compound	space group	case	method	remark	result
Ge (germanium)	-	F–Ga complex (F_i–Ga_Ge), at the measured lattice, charge 0, atom: Ga with 1 F at 1.93 Å and 3 Ge at 2.39 to 2.40 Å, part of the defect	DFT-r2SCAN	-	Ga Bader charge q (ground state) 0.63 e
RuAl (ruthenium aluminide)	Pm-3m	Ga-for-Al substitution (GaAl)	DFT-r2SCAN	-	net Bader charge of gallium 0.45 e; μ(Ga) 0 μ_B; trace of the relaxation volume tensor 0.4 Å³; minimum Ga-Ru distance 2.58 Å; minimum Ga-Al distance 3.00 Å
GaAs (gallium(III) arsenide)	-	O–Mg complex (OAs–MgGa), charge state -2	DFT-r2SCAN	-	average Bader charge of 2 Ga atoms 2.5 Å from the defect center 0.93 e; Bader charge of one Ga atom 2.8 Å from the defect center 0.19 e; Bader charge of one As atom 3.0 Å from the defect center -0.80 e; average Bader charge of 2 As atoms 3.5 Å from the defect center -0.86 e; average Bader charge of 2 As atoms 3.8 Å from the defect center -0.67 e; average Bader charge of 2 As atoms 3.9 Å from the defect center -0.69 e
titanium tantalum nitride TiTaN2	I41/amd	added Ga atom, ordered alloy, replacing one N, which is displaced (kick-out)	DFT-r2SCAN	-	net Bader charge of gallium -0.57 e; μ(Ga) 0 μ_B; trace of the relaxation volume tensor 24.9 Å³; minimum Ga-N distance 1.81 Å
α-quartz SiO2(10-10) with 7.6 vicinal ≡Si-OH per nm²	-	Ga atom (bonded to 3 C, and to O of the surface) of intact adsorbed GaMe3, at a coverage of 0.76/nm²	r2SCAN on r2SCAN+rVV10 geometries	-	ground-state QTAIM charge of Ga 1.34 e; Ga Bader charge (core-hole state, incl. hole charge) 1.62 e; increase in the adsorbate's Bader electron population with the core hole (an overestimate of the charge transfer) 0.10
adsorbate-free Rh (111) facet	-	Ga atom (in a molecule with no bond to the surface; bonded to 3 C) of intact adsorbed GaEt3, at a coverage of 1.01/nm²	r2SCAN on r2SCAN+rVV10 geometries	at best metastable, as a reacted form is lower	ground-state QTAIM charge of Ga 1.22 e
GaP (gallium(III) phosphide)	-	Si-for-P substitution (SiP), charge state -1	DFT-r2SCAN	-	average Bader charge of 4 Ga atoms 2.3 Å from the defect center 0.56 e; average Bader charge of 11 P atoms 3.9 Å from the defect center -0.80 e